Calculations on Cu₂SnS₂Te (Imm2, orthorhombic) with DFT (r2SCAN) yield a ρ of 5.363 g/cc, an average nearest-neighbor distance of 2.378 Å, a lattice parameter along the a axis of 4.034 Å, a cell length b of 11.89 Å, a cell parameter along the c axis of 5.648 Å and an average distance from the Sn site to its 2 nearest neighbors of 2.441 Å.